Compound  System  Theory  Remark  Result
pristine Ru(0001)  reaction [C5H5N]* + Ru(PhEt)(Et-chd) → [C5H5N]Ru(PhEt)* + Et-chd (Ru(PhEt)(Et-chd) = (1-ethyl-1,4-cyclohexadiene)(ethylbenzene)ruthenium) at a full inhibitor layer of pyridine (bound by pyridine → pyridine*; 2.5 per nm²), less one molecule per cell,, slab cell with a surface area of 1.57 nm²  rev-vdW-DF2//r2SCAN+rVV10  not checked against measurements; a spectator ligand has slipped on or left its metal  reaction energy (from the separated reactants to the adsorbed products) -1.35 eV
MoO2Br2 + Al → MoO2Br + AlBr reaction with all species adsorbed on Mo(321)  -  optB88-vdW//rev-vdW-DF2  this method puts whole depositions too far uphill  reaction energy (each species adsorbed separately) -0.18 eV